Calculated properties

Compound & Symmetry & Theory & Result \\
\hline
Au$_2$SbTb$_5$ & I4/mcm, No. 140 & r²SCAN & ⟨V$_{Bader}$⟩(Tb) 20.7 Å3; ⟨V$_{Bader}$⟩(Au) 33.2 Å3; ⟨V$_{Bader}$⟩(Sb) 41.3 Å3 \\
Ra2La(CO3)3F & P21/m & r²SCAN & ⟨V$_{Bader}$⟩(Ra) 27.0 Å3; ⟨V$_{Bader}$⟩(La) 17.8 Å3; ⟨V$_{Bader}$⟩(C) 3.3 Å3; ⟨V$_{Bader}$⟩(O) 14.7 Å3; ⟨V$_{Bader}$⟩(F) 15.1 Å3 \\
NbNiZn2 & P4/mmm & r²SCAN & ⟨V$_{Bader}$⟩(Nb) 16.0 Å3; ⟨V$_{Bader}$⟩(Ni) 12.6 Å3; ⟨V$_{Bader}$⟩(Zn) 13.2 Å3 \\
ordered W$_{0.125}$Mo$_{0.875}$ & R$\bar{3}$m, No. 166 & r²SCAN & ⟨V$_{Bader}$⟩(W) 16.9 Å3; ⟨V$_{Bader}$⟩(Mo) 15.5 Å3 \\
Co$_2$Cs$_2$I$_{17}$La$_{10}$ & C2/m, No. 12 & r²SCAN+rVV10 & ⟨V$_{Bader}$⟩(Cs) 45.3 Å3; ⟨V$_{Bader}$⟩(La) 25.0 Å3; ⟨V$_{Bader}$⟩(Co) 29.4 Å3; ⟨V$_{Bader}$⟩(I) 51.3 Å3 \\
ScB4 & P4/mbm & r²SCAN & ⟨V$_{Bader}$⟩(Sc) 10.8 Å3; ⟨V$_{Bader}$⟩(B) 9.0 Å3 \\
In2Se2S & I41md & r²SCAN+rVV10 & ⟨V$_{Bader}$⟩(In) 20.6 Å3; ⟨V$_{Bader}$⟩(Se) 36.6 Å3; ⟨V$_{Bader}$⟩(S) 41.2 Å3 \\
Au$_2$Er$_2$Sn & P4$_2$/mnm, No. 136 & r²SCAN & ⟨V$_{Bader}$⟩(Er) 15.7 Å3; ⟨V$_{Bader}$⟩(Au) 26.3 Å3; ⟨V$_{Bader}$⟩(Sn) 28.6 Å3 \\
As$_2$FeMo & Pmc2$_1$, No. 26 & r²SCAN & ⟨V$_{Bader}$⟩(Mo) 14.5 Å3; ⟨V$_{Bader}$⟩(Fe) 11.2 Å3; ⟨V$_{Bader}$⟩(As) 17.9 Å3 \\
C8H16Cl2S2Se & C2/c & r²SCAN+rVV10 & ⟨V$_{Bader}$⟩(C) 8.9 Å3; ⟨V$_{Bader}$⟩(H) 6.1 Å3; ⟨V$_{Bader}$⟩(Se) 24.3 Å3; ⟨V$_{Bader}$⟩(S) 21.7 Å3; ⟨V$_{Bader}$⟩(Cl) 29.8 Å3 \\
Sc2AgGa & Fm-3m & r²SCAN & ⟨V$_{Bader}$⟩(Sc) 12.1 Å3; ⟨V$_{Bader}$⟩(Ag) 26.3 Å3; ⟨V$_{Bader}$⟩(Ga) 27.1 Å3 \\
Cr$_2$O$_8$Sr$_3$ & C2, No. 5 & r²SCAN+U & ⟨V$_{Bader}$⟩(Sr) 16.4 Å3; ⟨V$_{Bader}$⟩(Cr) 7.4 Å3; ⟨V$_{Bader}$⟩(O) 14.5 Å3 \\
Au$_2$Si$_2$Sr & I4/mmm, No. 139 & r²SCAN & ⟨V$_{Bader}$⟩(Sr) 18.6 Å3; ⟨V$_{Bader}$⟩(Au) 26.3 Å3; ⟨V$_{Bader}$⟩(Si) 16.0 Å3 \\
Y6CSe5 & C2/m & r²SCAN & ⟨V$_{Bader}$⟩(Y) 15.8 Å3; ⟨V$_{Bader}$⟩(C) 22.6 Å3; ⟨V$_{Bader}$⟩(Se) 31.4 Å3 \\
BeCdGe$_2$P$_4$ & I$\bar{4}$, No. 82 & r²SCAN & ⟨V$_{Bader}$⟩(Be) 2.5 Å3; ⟨V$_{Bader}$⟩(Cd) 20.2 Å3; ⟨V$_{Bader}$⟩(Ge) 16.7 Å3; ⟨V$_{Bader}$⟩(P) 25.8 Å3 \\
As$_2$GaNb$_5$ & I4/mcm, No. 140 & r²SCAN & ⟨V$_{Bader}$⟩(Nb) 15.4 Å3; ⟨V$_{Bader}$⟩(Ga) 16.1 Å3; ⟨V$_{Bader}$⟩(As) 19.6 Å3 \\
BaO$_8$Se$_2$Zn & R$\bar{3}$, No. 148 & r²SCAN & ⟨V$_{Bader}$⟩(Ba) 24.2 Å3; ⟨V$_{Bader}$⟩(Zn) 8.7 Å3; ⟨V$_{Bader}$⟩(Se) 8.1 Å3; ⟨V$_{Bader}$⟩(O) 14.5 Å3 \\
La$_2$PPd$_6$ & R$\bar{3}$m, No. 166 & r²SCAN & ⟨V$_{Bader}$⟩(La) 19.8 Å3; ⟨V$_{Bader}$⟩(Pd) 18.6 Å3; ⟨V$_{Bader}$⟩(P) 15.4 Å3 \\
BaPtIn3 & I4mm & r²SCAN & ⟨V$_{Bader}$⟩(Ba) 27.7 Å3; ⟨V$_{Bader}$⟩(Pt) 29.6 Å3; ⟨V$_{Bader}$⟩(In) 25.9 Å3 \\
Cr$_5$Ga$_2$V & P$\bar{4}$m2, No. 115 & r²SCAN & ⟨V$_{Bader}$⟩(V) 10.3 Å3; ⟨V$_{Bader}$⟩(Cr) 11.7 Å3; ⟨V$_{Bader}$⟩(Ga) 14.0 Å3 \\
AsCu$_2$KS$_3$ & P$\bar{1}$, No. 2 & r²SCAN & ⟨V$_{Bader}$⟩(K) 21.4 Å3; ⟨V$_{Bader}$⟩(Cu) 13.7 Å3; ⟨V$_{Bader}$⟩(As) 17.4 Å3; ⟨V$_{Bader}$⟩(S) 26.0 Å3 \\
AlTe$_6$Y$_3$ & Cmc2$_1$, No. 36 & r²SCAN+rVV10 & ⟨V$_{Bader}$⟩(Y) 16.9 Å3; ⟨V$_{Bader}$⟩(Al) 8.6 Å3; ⟨V$_{Bader}$⟩(Te) 43.8 Å3 \\
C$_{13}$H$_{12}$O$_4$ & P2$_1$, No. 4 & r²SCAN+rVV10 & ⟨V$_{Bader}$⟩(C) 9.5 Å3; ⟨V$_{Bader}$⟩(H) 6.0 Å3; ⟨V$_{Bader}$⟩(O) 15.0 Å3 \\
HfK$_2$SnTe$_4$ & P2/m, No. 10 & r²SCAN+rVV10 & ⟨V$_{Bader}$⟩(K) 22.5 Å3; ⟨V$_{Bader}$⟩(Hf) 15.8 Å3; ⟨V$_{Bader}$⟩(Sn) 24.7 Å3; ⟨V$_{Bader}$⟩(Te) 46.0 Å3 \\